Q: What does HSE give for a (001) slab of CaMgS₂ (approximately 8 Å thick, indexed in the ordered unit cell, with Cd on the outermost Mg sites)?
A: The electron affinity χ is 2.37 eV.

Q: What does r2SCAN+D3(BJ) give for a sheet of Sb4STe5 in Cm (2 layers) (remark: doubtful)?
A: The electron affinity χ is 4.15 eV.

Task: estimate the GGA-PBEsol result for Sb substituting for Nb in a sheet of NbOBr2 (1 in 8).
Answer: electron affinity χ 4.96 eV

Task: estimate the SCAN result for the (110) surface of In2SbBi in I-42d (7.0 Å film).
Answer: electron affinity χ 4.28 eV

Q: What does r²SCAN give for the (100) surface of inverse trirutile Cr2WO6 in P42/mnm (4.6 Å film) (remark: not the ground state)?
A: The electron affinity χ is 5.12 eV.

Task: estimate the GGA-PBEsol result for the CaMgBi (100) surface in I4/mmm (thickness t = 4.5 Å).
Answer: electron affinity χ 3.36 eV

Task: estimate the AM05 result for the La₃NPSb (110) surface in P2₁/m (thickness t = 11.5 Å).
Answer: electron affinity χ 2.48 eV

Q: What does GGA-PBEsol give for the (0001) surface of HoOF in R-3m (12.5 Å film) (remark: doubtful: the run may have ended in a false, metastable or unconverged electronic or spin state)?
A: The electron affinity χ is 4.83 eV.

Task: estimate the DFT-LDA result for a free-standing 2D crystal of BiInSb₂Te₆ (remark: doubtful).
Answer: electron affinity χ 5.08 eV

Q: What does HSE12s give for the (112̄0) surface plane of In₂S₃ (indium(III) sulfide) in R3̄c (thickness t = 6.6 Å)?
A: The electron affinity χ is 5.00 eV.

Q: What does GGA-PBEsol give for the melilite-type Ba₂CuGe₂O₇ (100) surface (thickness t = 8.5 Å)?
A: The electron affinity χ is 3.64 eV.

Q: What does HSE give for a (010) slab of LuYO₄ (approximately 7 Å thick, indexed in the ordered unit cell, with Sc on the outermost Lu sites)?
A: The electron affinity χ is 1.29 eV.

Task: estimate the r2SCAN+rVV10 result for a free-standing 2D crystal of Th₂S₂SeH₂ in R3̄m (3L).
Answer: electron affinity χ 4.45 eV

Q: What does vdW-DF2 give for the In₅N₂As₂Sb (112̄0) surface in R3m (thickness t = 8.0 Å)?
A: The electron affinity χ is 4.79 eV.

Q: What does GGA-PBEsol give for the Cs₂PdH₄ (100) surface in P4₂/mnm (thickness t = 15.3 Å)?
A: The electron affinity χ is 1.40 eV.

Q: What does HISS+SOC give for the (110) surface plane of Cs₂TiF₆ (caesium hexafluorotitanate) in Fm3̄m (thickness t = 6.4 Å)?
A: The electron affinity χ is 2.14 eV.

Task: estimate the HISS result for P at the Se position (site 2 of 5) in a sheet of W₂Mo₃Se₁₀ (on 1 of 20 sublattice sites).
Answer: electron affinity χ 5.11 eV

Task: estimate the GGA-PBEsol result for the (11-20) surface of Sc2GeTe in R3m (4.0 Å film).
Answer: electron affinity χ 4.00 eV

Task: estimate the WC result for the (110) surface of NaBH4 in P42/nmc (9.0 Å film).
Answer: electron affinity χ 0.89 eV

Task: estimate the HISS result for a free-standing 2D crystal of HfZrTi₂S₈ in C2/m (2L).
Answer: electron affinity χ 5.47 eV

Task: estimate the r2SCAN+rVV10 result for a free-standing 2D crystal of ZrSnPtS₆ in Cm (2L).
Answer: electron affinity χ 5.22 eV

Q: What does WC give for the Si₃Ge₂Sn (100) surface in I4̄m2 (4.0-Å-thick slab passivated with hydrogen)?
A: The electron affinity χ is 3.19 eV.

Task: estimate the r²SCAN result for the (010) surface plane of Al₂O₃ (aluminum oxide) in C2/c (thickness t = 8.6 Å).
Answer: electron affinity χ 3.14 eV
As measured, Al2O3 (phase not stated) has an electron affinity of 1 eV.

Task: estimate the HISS result for the (110) surface of KLiMgO2 in C2/m (9.5 Å film).
Answer: electron affinity χ 1.08 eV